compound & case & functional & remark & result \\
\hline
Si(100)-(2×1), with one NH2 and one H on each dimer, and every NH2 on the same side of the row & gain peak (mostly the symmetric N-H stretch of weakly hydrogen-bonded NH2 bonded to Si) in the infrared difference spectrum (after less before, reacting groups only, field normal to the surface, 20 cm-1 line width) of the step N-H* + MoO2Cl2 → N-MoO2Cl* + HCl, 1.2 nm² cell & r2SCAN+rVV10 & the product may have lower forms & harmonic frequency 3503 1/cm \\
α-cristobalite SiO2(101) surface with 4.9 single silanol groups per nm² & band of the bend of CH bonded to two C and Hf (mixed with the C-C stretch of CH bonded to two C and Hf; the highest in wavenumber of 6 such; 2 modes per cell) at the reacting site after the step O-Hf(C5H5)(NMe2)2* → O-HfH(C5H5)(NMe2)* + MeN=CH2 (earlier: HfCp(NMe2)3 binds at O-H and loses NMe2 as HNMe2), lateral cell size 1.6 nm² & DFT-PBEsol & such values missed their lab check in r2SCAN+rVV10; the product may have lower forms & intensity-weighted mean harmonic frequency 1423 1/cm \\